When NiCu3 [I4/mmm, #139] is calculated with DFT (r2SCAN), the Drude plasma frequency is 6.2 eV, the rms Fermi velocity is 0.63 ×10⁶ m/s, the electron–phonon coupling-weighted log-average phonon energy ħω_log is 20 meV, the Allen–Dynes root-mean-square phonon frequency ω_2 is 23 meV, the λ⟨(ħω)²⟩ is 43 meV² and the λ-weighted median phonon energy is 22 meV. When Cd3Se2S [Cc, #9] is calculated with r²SCAN+rVV10 and r²SCAN (remark: signs depend on the cell's orientation), the piezoelectric strain coefficient d31 is 3.3 pC/N, the piezoelectric strain coefficient d32 is 3.3 pC/N, the piezoelectric strain coefficient d33 is -6.7 pC/N and the piezoelectric strain coefficient d35 is -0.1 pC/N. When SrV2O6 [C222] is calculated with DFT (r2SCAN), the phonon frequency ω of the mode with the highest Raman intensity is 1001 cm^-1, the percent area of the most intense Raman band is 28, the Raman efficiency of the strongest peak is 340 ×10⁻⁹ per cm per sr, the Raman efficiency (total) is 1200 ×10⁻⁹ per cm per sr and the average electronic dielectric constant is 3.65. When La2Hf2O5Te2 [I4/mmm, #139] (at a temperature of 600 K) is calculated with r²SCAN+rVV10, the frequency below which phonons contribute 50% of κ_L in 100 nm grains is 70 cm^-1 and the frequency below which phonons contribute 90% of κ_L in 100 nm grains is 311 cm^-1. When WRu7 [P-6m2, #187] is calculated with DFT (r2SCAN), the linear strain along a (%) per 1% increase in volume is 0.35 and the percent expansion of the c axis for 1% volume expansion is 0.30. We ran DFT (r2SCAN) on La4Zr3O12 [P1] (remark: signs depend on the cell's orientation) and found that its piezoelectric stress coefficient e31 is -0.91 C/m2, its piezoelectric stress coefficient e32 is -1.88 C/m2, its piezoelectric stress coefficient e33 is -1.61 C/m2, its piezoelectric stress coefficient e34 is 0.68 C/m2, its piezoelectric stress coefficient e35 is 0.80 C/m2 and its piezoelectric stress coefficient e36 is 0.29 C/m2. We ran DFT (r2SCAN) on YCuO3 [Pbcm, #57] and found that its frequency of the highest phonon mode is 711 cm^-1, its arithmetic mean of the phonon frequencies is 359 cm^-1, its Θ_D from the first moment of the phonon DOS is 688 K, its max. phononic bandgap width is 10 cm^-1, its zero-point vibrational energy is 66.7 meV per atom and its constant-volume specific heat (Cv, 298 K) is 0.476 J/(g K). We ran r²SCAN+U and HSE06 on Er2V2O7 [Fd-3m, #227] and found that its static dielectric constant is 129. When LiMnPO4 [Pnma, #62] is calculated with r²SCAN+U, the mean on-site interatomic force constant (IFC) for Li is 47 N/m, the mean on-site interatomic force constant (IFC) for Mn is 143 N/m, the mean on-site interatomic force constant (IFC) for P is 1011 N/m and the mean on-site interatomic force constant (IFC) for O is 325 N/m. We ran DFT (r2SCAN) on Cd3ZnS4 [P-43m] and found that its pressure dependence ∂ν_i/∂P of the highest-frequency vibration is 6.6 cm-1/GPa, its Grueneisen coefficient of the highest-lying vibrational mode is 1.43, its min. Grüneisen γ (modes ≥ 50 cm-1) is -2.2 and its incompressibility is 65 GPa. When InGe2NbO8 [I-4m2, #119] is calculated with DFT (r2SCAN), the single-crystal elastic constant C11 is 366 GPa, the single-crystal elastic constant C12 is 94.9 GPa, the single-crystal elastic constant C13 is 149 GPa, the single-crystal elastic constant C33 is 445 GPa, the single-crystal elastic constant C44 is 76.4 GPa and the single-crystal elastic constant C66 is 41.6 GPa. When CaN2 [I4/mmm] is calculated with DFT (r2SCAN), the average linear thermal expansion coefficient at 300 K is 19.6 10⁻⁶/K, the direction-averaged linear thermal expansivity at 300 K from a full quasi-harmonic calculation is 22.0 10⁻⁶/K, the electronic contribution to the CTE is -0.3 10⁻⁶/K, the average Gruneisen parameter at 300 K is 1.81, the isochoric temperature derivative of pressure at 300 K is 4.6 MPa/K and the zero-point lattice expansion ΔV/V is 1.21 % of volume. We ran DFT (r2SCAN) on Hf3Pd4Bi2Sb2 [I-42m, #121] (at a temperature of 300 K) and found that its lattice thermal conductivity along the a axis is 6.0 W/m-K, its lattice thermal conductivity along the b axis is 6.0 W/m-K and its κ_L,c is 5.7 W/m-K. When La2Te4SeS [Amm2, #38] (at a temperature of 600 K) is calculated with r²SCAN+rVV10, the 100 × F_cubic/F_harmonic at classical thermal displacements is 26, the percent of heat-carrying phonon scattering due to four-phonon processes is 19 and the off-diagonal contribution to lattice thermal conductivity in percent is 12. We ran r²SCAN and r²SCAN+rVV10 on HgReO4 [P2_1/c, #14] and found that its ε_inf is 4.03, its lattice contribution to the permittivity ε_latt is 4.64, its refraction index is 2.01, its linear birefringence is 0.154, its below-bandgap Fresnel reflectance is 0.112 and its electronic polarisability is 11.8 Å³ per formula unit. We ran HSE06 + spin-orbit coupling on electrons as charge carriers in Ga2Se2S [Cc, #9] and found that its maximum S²σ/τ at 600 K for abs(S) ≥ 100 μV/K is 5.1 ×10¹⁰ W/(m K² s). When Ag6SiO4(SeO4) [I4_1/amd, #141] is calculated with HSE06 + spin-orbit coupling, the undoped Seebeck coefficient α at 600 K (scattering rate ∝ DOS) is -593 μV K⁻¹ and the undoped Seebeck coefficient α at 900 K (scattering rate ∝ DOS) is -438 μV K⁻¹. We ran DFT (r2SCAN) on CaPdTeO6 [P-31c, #163] (at a temperature of 300 K) and found that its lattice thermal conductivity κ_L is 13 W/m-K, its lattice thermal conductivity without isotope scattering is 13 W/m-K, its lattice thermal conductivity at a grain size of 100 nm is 8.4 W/m-K, its lattice heat diffusivity is 5.6 mm²/s, its isochoric heat capacity Cv is 2.34 MJ/(m³ K) and its heat-capacity-weighted relative anharmonic linewidth (% of phonon frequency) is 0.68. We ran PBEsol + spin-orbit coupling on In2Te [P-3m1, #164] and found that its intrinsic resistivity at 300 K is 27 μΩ cm. When LaPtAlO6 [P312, #149] is calculated with DFT (r2SCAN) (remark: may be too low, without LO-TO splitting), the frequency of the highest phonon mode is 705 cm^-1. When NH4LiPO3F [P2_1/c, #14] is calculated with r²SCAN+rVV10 and r²SCAN, the ν of the strongest IR band is 3247 cm^-1, the integrated IR intensity (strongest peak) is 1092 km/mol, the ΣI_IR is 7977 km/mol and the max. polar LO freq. is 3387 cm^-1. We ran r²SCAN+rVV10 on K3InP2 [Ibam, #72] and found that its closest In–P contact distance is 2.64 Å and its closest K–P contact distance is 3.22 Å. When pyrite-type AuSb2 is calculated with DFT (r2SCAN), the Δ_SC is 0.019 meV, the London penetration depth λ_L is 48 nm, the superconducting coherence length is 6300 nm, the Sommerfeld constant γ including the electron-phonon factor (1 + λ) is 3.7 mJ/(K² mol of formula units), the total DOS at the Fermi level (both spins) is 0.38 per eV per atom and the Drude plasma frequency is 4.9 eV. When holes in cubic Rb2TiF6 [Fm-3m] is calculated with HSE06 + spin-orbit coupling (remark: The holes are so heavy that they may hop rather than move in bands, which the calculation assumes), the highest power factor normalised by the relaxation time at 300 K is 15 ×10¹⁰ W/(m K² s), the highest power factor normalised by the relaxation time at 600 K is 12 ×10¹⁰ W/(m K² s) and the highest power factor normalised by the relaxation time at 900 K is 10 ×10¹⁰ W/(m K² s).